| Formula | Symmetry | Case | Method | Tensile surface stress τ averaged over in-plane directions [N/m] |
|---|---|---|---|---|
| CrP2 | C2/m | (001) surface, ending in P over Cr | r2SCAN | 2.3 |
| TaZn2 | P63/mmc | (11-20) surface, ending in Zn over Ta2Zn2 | r2SCAN | 2.2 |
| Y2V2O7 | P-1, No. 2 | (0 1 0) surface plane, O termination above YO | r2SCAN+U | 0.9 |
| SrPd2Al5 | Immm, No. 71 | (1 0 3) surface plane, Pd termination above 2 Al | r2SCAN | 0.5 |
| BiScO3 | C2/m | (100) surface, ending in O over Bi | r2SCAN | 0.0 |
| ScTaRu2 | P4/mmm, No. 123 | (1 0 1) surface plane, half a plane of Sc termination above Ru | r2SCAN | 1.6 |
| ordered CaSe0.8S0.2 | Immm, No. 71 | (0 1 0) surface plane, Ca5Se4S termination above Ca5Se4S | r2SCAN+rVV10 | 1.0 |
| Y11In6Ge4 | I4/mmm, No. 139 | (0 0 1) surface plane, half a plane of Ge termination above 4 Y | r2SCAN | 0.5 |
| UOsB4 | Cmmm, No. 65 | (0 1 0) surface plane, U termination above 2 B | r2SCAN | 4.2 |
| MgW2O6 | Pmn2_1, No. 31 | (2 1 0) surface plane, O termination above O and W2O | r2SCAN+U | -0.2 |
| Na2Zn2O3 | P2_1/c, No. 14 | (0 1 0) surface plane, Na termination above Zn | r2SCAN | -0.7 |
| HgF2 | Fm-3m, No. 225 | (1 1 0) surface plane, half a plane of HgF2 termination above HgF2 | r2SCAN | 1.1 |
| ordered CdTe0.5S0.5 | I-42d, No. 122 | (1 0 2) surface plane, Cd termination above Cd2Te2S2 | r2SCAN+rVV10 | 0.2 |
| Ba2Cu2FeF12 | P-1, No. 2 | (0 1 0) surface plane, F termination above F and BaCuF | r2SCAN | 0.7 |
| C6H6O4 | P2_1/m, No. 11 | (0 0 1) surface plane, H termination above H, C and 2 H | r2SCAN+rVV10 | 0.0 |
| Ca3GeN | Pm-3m | (210) surface, ending in half a plane of Ca2N over CaGe | r2SCAN | -0.5 |